With BEEF-vdW, we obtain for orthorhombic La2Ag3Ni [Pmm2] an atomic volume of 24.4 Å^3/atom.

With HSE06+D3, we obtain for monoclinic C18H8N4O2 [C2/m] (under 0.5 GPa) a theoretical energy band gap of 2.82 eV.